Simulation summary

Task: estimate the GGA-PBEsol result for a Rh1 Ti7(010) slab (Immm) (11.2 Å thick film).
Answer: density of states within about 0.2 eV of the Fermi energy 1.501 states/eV per atom

Task: estimate the HSE result for the (11-20) surface of CrWCN (P3m1) (8.4 Å film).
Answer: density of states within about 0.2 eV of the Fermi energy 0.160 states/eV per atom

Task: estimate the vdW-DF2 result for a (110)-oriented slab of Ni3 Sr2 (thickness of about 9 Å, with substitution of the outermost Sr by Ca).
Answer: density of states within about 0.2 eV of the Fermi energy 0.891 states/eV per atom

Task: estimate the HSE result for the (010) surface of MnAl2 (Fddd) (7.9 Å film).
Answer: density of states within about 0.2 eV of the Fermi energy 0.318 states/eV per atom, spin polarisation near the Fermi level -30.89 % and largest atomic spin magnetic moment 3.693 μB

Task: estimate the HSE result for Mg1 Pd4 Sc2 Sn1 (R-3m).
Answer: density of states within about 0.2 eV of the Fermi energy 0.285 states/eV per atom

Q: What does WC give for the (10-10) surface of BaNiGa2 (R-3m) (3.6 Å film)?
A: The density of states within about 0.2 eV of the Fermi energy is 1.085 states/eV per atom.

Task: estimate the GGA-PBEsol result for a Ca1 Nb2 O6 Sr1(100) slab (I-42m) (11.2 Å thick film).
Answer: density of states within about 0.2 eV of the Fermi energy 0.360 states/eV per atom

Q: What does r2SCAN+rVV10 give for an As2 Hf1 Ni1(001) slab (Pnma) (19.4 Å thick film)?
A: The density of states within about 0.2 eV of the Fermi energy is 0.495 states/eV per atom.

Q: What does optB88-vdW give for a (100)-oriented slab of Al2 Mo2 Ti1 (film thickness ~10 Å, plane indexed on the ordered lattice)?
A: The density of states within about 0.2 eV of the Fermi energy is 0.732 states/eV per atom.

Task: estimate the MS0 result for SrHfPt (P4/nmm).
Answer: density of states within about 0.2 eV of the Fermi energy 0.819 states/eV per atom

Task: estimate the HSE result for the (311) surface of RhSn2 (Fm-3m) (11.4 Å film).
Answer: density of states within about 0.2 eV of the Fermi energy 0.351 states/eV per atom

Q: What does HSEsol+SOC give for a Nb1 Pd1 Ta1(100) slab (P4/nmm) (6.5 Å thick film)?
A: The density of states within about 0.2 eV of the Fermi energy is 0.763 states/eV per atom.

Q: What does DFT-LDA give for the (100) surface of NiSbAs (Pmn21) (9.3 Å film)?
A: The density of states within about 0.2 eV of the Fermi energy is 0.462 states/eV per atom.

Q: What does r²SCAN give for the (001) surface of Ni6AuZn5 (P2/m) (6.2 Å film)?
A: The density of states within about 0.2 eV of the Fermi energy is 0.776 states/eV per atom.

Q: What does GGA-PBEsol give for TiBiSe2 (P-6m2)?
A: The density of states within about 0.2 eV of the Fermi energy is 0.680 states/eV per atom, the Fermi velocity averaged over the Fermi surface is 4.139 10⁵ m/s and the largest atomic spin magnetic moment is 0.203 μB.

Task: estimate the HSE result for a S3 Sc6 Se2(010) slab (C2/m) (16.4 Å thick film).
Answer: density of states within about 0.2 eV of the Fermi energy 0.382 states/eV per atom